DFT results

## 4H-NbSe2 (space group P-6m2)
r²SCAN results
remark: doubtful
D(E) averaged from about 0.4 eV below to about 0.4 eV above E$_F$: 0.689 states/eV per atom

## rubidium arsenide (Rb$_3$As) (space group P6$_3$/mmc)
PBEsol results
remark: doubtful
D(E) averaged from about 0.4 eV below to about 0.4 eV above E$_F$: 0.133 states/eV per atom

## B2 AuZn, neutral boron at an interstitial site (B$_{i}$), supercell size: 32 atoms
r²SCAN results
D(E) averaged from about 0.4 eV below to about 0.4 eV above E$_F$: 0.231 states/eV per atom

## intermetallic CoFe (space group R-3m)
PBE results
D(E) averaged from about 0.4 eV below to about 0.4 eV above E$_F$: 1.188 states/eV per atom
spin polarization P close to the Fermi level: -44.82 %
largest single-site spin moment (m$_{max}$): 2.484 μB
observed: CoFe (ordered CsCl type, Pm-3m): ordered moment 3.05 μB (for Fe, approximate)

## cobalt nickel silicide (CoNiSi$_4$) (space group I4$_1$/amd)
PBEsol results
D(E) averaged from about 0.4 eV below to about 0.4 eV above E$_F$: 0.203 states/eV per atom

## Si$_4$Ge$_3$C (space group P-43m)
r²SCAN results
D(E) averaged from about 0.4 eV below to about 0.4 eV above E$_F$: 0.055 states/eV per atom
energy relative to the composition-weighted average of SiGe and SiC in their F-43m forms: 283.9 meV atom⁻¹

## Ti$_2$CN (space group R-3m), neutral nitrogen-on-carbon antisite (NC), supercell size: 32 atoms
LDA results
D(E) averaged from about 0.4 eV below to about 0.4 eV above E$_F$: 0.326 states/eV per atom

## tetragonal Fe$_2$B (space group I4/mcm), cobalt-for-iron substitution (CoFe), substitution level 1/16
PBEsol results
D(E) averaged from about 0.4 eV below to about 0.4 eV above E$_F$: 0.870 states/eV per atom
spin polarization P close to the Fermi level: -8.10 %
net spin magnetic moment per cell: 25.57 μB
largest single-site spin moment (m$_{max}$): 1.805 μB

## zirconium titanium hydride (ZrTiH$_2$) (space group Pmmm), neutral zirconium-on-titanium antisite (ZrTi), supercell size: 32 atoms
PBEsol results
D(E) averaged from about 0.4 eV below to about 0.4 eV above E$_F$: 0.595 states/eV per atom

## tantalum molybdenum chromium nitride (Ta$_3$Mo$_2$CrN$_6$) (space group P3m1), oxygen-for-nitrogen substitution (ON) (site 6 of 6), with 5.56% oxygen
PBE results
D(E) averaged from about 0.4 eV below to about 0.4 eV above E$_F$: 0.465 states/eV per atom

## TaWS3Se (space group P3m1), Sb substituting for Se, 1 in 4
r2SCAN+rVV10 results
D(E) averaged from about 0.4 eV below to about 0.4 eV above E$_F$: 0.526 states/eV per atom

## alpha-Ta5Si3 (space group I4/mcm), Sb substituting for Si (9-fold site), 8.33% Sb
PBE results
D(E) averaged from about 0.4 eV below to about 0.4 eV above E$_F$: 0.394 states/eV per atom

## indium vanadium oxide (InVO$_3$) (space group R32), fluorine-for-oxygen substitution (F$_{O}$) (2-fold site), with 16.7% fluorine
r²SCAN results
D(E) averaged from about 0.4 eV below to about 0.4 eV above E$_F$: 0.178 states/eV per atom
spin polarization P close to the Fermi level: 89.42 %
net spin magnetic moment per cell: 4.979 μB
largest single-site spin moment (m$_{max}$): 1.832 μB

## TaWS3Te (space group P3m1)
LDA results
D(E) averaged from about 0.4 eV below to about 0.4 eV above E$_F$: 0.409 states/eV per atom

## intermetallic ThFe$_4$Al$_8$ (space group C2/m), neutral aluminum vacancy (VAl) (10-fold site), supercell size: 26 atoms
PBEsol results
remark: doubtful: it relaxed to a cell whose proportions differ from the given one's by over 8%
D(E) averaged from about 0.4 eV below to about 0.4 eV above E$_F$: 0.679 states/eV per atom
spin polarization P close to the Fermi level: -27.73 %
net spin magnetic moment per cell: 11.13 μB
largest single-site spin moment (m$_{max}$): 1.616 μB

## β1-Cu$_3$Al (space group Fm-3m), neutral copper vacancy (VCu) (next to 4 Al and 4 Cu), supercell size: 32 atoms
PBE results
D(E) averaged from about 0.4 eV below to about 0.4 eV above E$_F$: 0.290 states/eV per atom